First-principles data

Q: What does DFT (PBEsol) give for a 5-atom Ag cluster on the bare, p(2×2)-reconstructed Ge(100) surface with buckled dimers (most stable configuration found, no reaction with the surface) (remark: the same calculation in r2SCAN+rVV10 missed its lab check)?
A: The energy per atom relative to the bulk metal is 0.44 eV, the cluster binding energy per atom with respect to atoms in vacuum (> 0 if bound) is 2.65 eV and the energy to split into supported clusters of 3 and 2 atoms is 0.76 eV.

Task: estimate the r²SCAN+rVV10 result for the Mo_5 cluster on α-cristobalite SiO₂(101) (2.4 OSiMe3/nm², 2.4 OH/nm²) (most stable configuration found, no reaction with the surface) (remark: this method missed its lab check; may include a change of the surface itself; an atom lies within the surface; rests on an intact structure that is metastable against reacting with the surface).
Answer: energy per atom relative to the bulk metal 3.29 eV, cluster binding energy per atom with respect to atoms in vacuum (> 0 if bound) 2.70 eV and energy to split into supported clusters of 3 and 2 atoms 4.25 eV

Q: What does r²SCAN+rVV10 give for a 4-atom Pd cluster on bare α-Al2O3(0001) (lowest form found, unreacted with the surface) (remark: this method missed its lab check; this method wrongly makes the bulk metal magnetic; the flat form isn't level)?
A: The energy per atom relative to the bulk metal is 1.65 eV.

Q: What does r²SCAN+rVV10 give for a 2-atom W cluster on Si(111), with one CH3 on each top Si atom (lowest form found, unreacted with the surface) (remark: this method missed its lab check)?
A: The energy per atom relative to the bulk metal is 6.19 eV and the cluster binding energy per atom with respect to atoms in vacuum (> 0 if bound) is 2.17 eV.

Q: What does r²SCAN+rVV10 give for Co_2/c-TaN(100) (clean surface, distorted cubic substrate) (most stable configuration found, no reaction with the surface) (remark: this method missed its lab check; the slab's magnetism may be an artefact; a soft, vacancy-free slab, unlike the real crystal; the reference is hcp Co, though this method puts fcc lower)?
A: The energy per atom relative to the bulk metal is 1.54 eV.

Q: What does RPBE give for palladium cluster containing 2 atoms, supported on tantalum(110) (most stable configuration found, no reaction with the surface) (remark: the same calculation in r2SCAN+rVV10 missed its lab check; this method wrongly makes the bulk metal magnetic)?
A: The energy per atom relative to the bulk metal is -1.25 eV.

Q: What does r²SCAN+rVV10 give for a 5-atom Cu cluster on β-Si₃N₄(101̄0) with 4.5 NH₂ and 4.5 NH per nm² (most stable configuration found, no reaction with the surface) (remark: this method missed its lab check)?
A: The energy per atom relative to the bulk metal is 1.57 eV, the cluster binding energy per atom with respect to atoms in vacuum (> 0 if bound) is 2.56 eV and the energy to split into supported clusters of 3 and 2 atoms is 1.41 eV.

Task: estimate the r²SCAN+rVV10 result for a 3-atom Pd cluster on the bare AlN(101̄0) surface (most stable configuration found, no reaction with the surface) (remark: this method missed its lab check; this method wrongly makes the bulk metal magnetic).
Answer: energy per atom relative to the bulk metal 1.08 eV

Q: What does rev-vdW-DF2 give for Ni6 on S-deficient monolayer MoS₂ (freestanding, one S vacancy per 16 top S sites) (most stable configuration found, no reaction with the surface) (remark: the same calculation in r2SCAN+rVV10 missed its lab check)?
A: The energy per atom relative to the bulk metal is 1.06 eV.

Task: estimate the r²SCAN+rVV10 result for a supported Ni_3 cluster on bare m-HfO₂(1̄11) (most stable configuration found, no reaction with the surface) (remark: this method missed its lab check).
Answer: energy per atom relative to the bulk metal 1.78 eV and cluster binding energy per atom with respect to atoms in vacuum (> 0 if bound) 3.06 eV

Q: What does DFT (PBEsol) give for a 4-atom Au cluster on bare TiN(111), ending in Ti (lowest form found, unreacted with the surface) (remark: the same calculation in r2SCAN+rVV10 missed its lab check; the slab's magnetism may be an artefact)?
A: The energy per atom relative to the bulk metal is -0.87 eV, the cluster binding energy per atom with respect to atoms in vacuum (> 0 if bound) is 4.61 eV and the energy to split into supported clusters of 2 and 2 atoms is 0.15 eV.

Task: estimate the RPBE result for a 3-atom Ru cluster on the bare IrO₂(110) surface (most stable configuration found, no reaction with the surface) (remark: the same calculation in r2SCAN+rVV10 missed its lab check; the thin slab distorts).
Answer: energy per atom relative to the bulk metal 1.72 eV and cluster binding energy per atom with respect to atoms in vacuum (> 0 if bound) 4.26 eV

Q: What does DFT (PBEsol) give for Mo_3/Si₀.₅Ge₀.₅(100)-(2×1) with each surface dimer atom capped by one H (lowest-energy structure found, surface reactions included) (remark: the same calculation in r2SCAN+rVV10 missed its lab check; an atom lies within the surface; it reacts with the surface, and a lower structure may well be missing)?
A: The energy per atom relative to the bulk metal is 1.85 eV and the cluster binding energy per atom with respect to atoms in vacuum (> 0 if bound) is 5.27 eV.

Q: What does r²SCAN+rVV10 give for Co_3 cluster on the clean W-terminated WC(0001) surface (most stable configuration found, no reaction with the surface) (remark: this method missed its lab check; the reference is hcp Co, though this method puts fcc lower)?
A: The energy per atom relative to the bulk metal is 0.39 eV.

Task: estimate the r²SCAN+rVV10 result for copper cluster containing 4 atoms, supported on ruthenium(0001) (most stable configuration found, no reaction with the surface) (remark: this method missed its lab check).
Answer: energy per atom relative to the bulk metal 0.24 eV, cluster binding energy per atom with respect to atoms in vacuum (> 0 if bound) 3.89 eV and energy to split into supported clusters of 2 and 2 atoms 0.59 eV

Task: estimate the r²SCAN+rVV10 result for a 4-atom Co cluster on the bare ZrN(100) surface (most stable configuration found, no reaction with the surface) (remark: this method missed its lab check; the reference is hcp Co, though this method puts fcc lower).
Answer: energy per atom relative to the bulk metal 1.29 eV

Q: What does r²SCAN+rVV10 give for a 5-atom cobalt cluster supported on bare β-Mo₂N(001) (most stable configuration found, no reaction with the surface) (remark: this method missed its lab check; rests on an intact structure that is metastable against reacting with the surface; the slab's magnetism may be an artefact; the reference is hcp Co, though this method puts fcc lower)?
A: The energy per atom relative to the bulk metal is 0.85 eV.

Task: estimate the DFT (PBEsol) result for W_5 on single-layer WSe₂ (most stable configuration found, no reaction with the surface) (remark: the same calculation in r2SCAN+rVV10 missed its lab check).
Answer: energy per atom relative to the bulk metal 3.71 eV and cluster binding energy per atom with respect to atoms in vacuum (> 0 if bound) 5.44 eV

Q: What does DFT (PBEsol) give for cobalt cluster containing 6 atoms, supported on titanium(0001) (most stable configuration found, no reaction with the surface) (remark: the same calculation in r2SCAN+rVV10 missed its lab check; a larger cell may hold a lower, longer shape; the program warned about an electronic state; the slab's magnetism may be an artefact; its magnetic state differs between methods)?
A: The energy per atom relative to the bulk metal is -0.02 eV, the cluster binding energy per atom with respect to atoms in vacuum (> 0 if bound) is 5.84 eV, the energy to split into supported clusters of 4 and 2 atoms is 0.22 eV and the energy to split into supported clusters of 3 and 3 atoms is 0.20 eV.

Task: estimate the r²SCAN+rVV10 result for palladium cluster containing 6 atoms, supported on copper(111) (most stable configuration found, no reaction with the surface) (remark: this method missed its lab check; a larger cell may hold a lower, longer shape; this method wrongly makes the bulk metal magnetic).
Answer: energy per atom relative to the bulk metal 0.40 eV

Q: What does r²SCAN+rVV10 give for a supported Co_2 cluster on SiC(0001) (4H polytype, one terminal H on every top Si site) (lowest-energy structure found, surface reactions included) (remark: this method missed its lab check; it reacts with the surface, and a lower structure may well be missing; the reference is hcp Co, though this method puts fcc lower)?
A: The energy per atom relative to the bulk metal is 2.16 eV.

Task: estimate the r²SCAN+rVV10 result for W_6 on single-layer MoTe₂ (most stable configuration found, no reaction with the surface) (remark: this method missed its lab check; rests on an intact structure that is metastable against reacting with the surface; the program warned about an electronic state).
Answer: energy per atom relative to the bulk metal 3.41 eV, cluster binding energy per atom with respect to atoms in vacuum (> 0 if bound) 4.95 eV, energy to split into supported clusters of 4 and 2 atoms 6.50 eV and energy to split into supported clusters of 3 and 3 atoms 7.16 eV

Q: What does r²SCAN+rVV10 give for a 4-atom Pd cluster on bare GaN(10-10) (lowest form found, unreacted with the surface) (remark: this method missed its lab check; this method wrongly makes the bulk metal magnetic)?
A: The energy per atom relative to the bulk metal is 1.06 eV.

Q: What does r²SCAN+rVV10 give for a 4-atom Co cluster on monolayer 1T-PtSe2 (lowest form found, unreacted with the surface) (remark: this method missed its lab check; rests on an intact structure that is metastable against reacting with the surface; the heaped form may be barely stable, or a saddle; the reference is hcp Co, though this method puts fcc lower)?
A: The energy per atom relative to the bulk metal is 2.06 eV.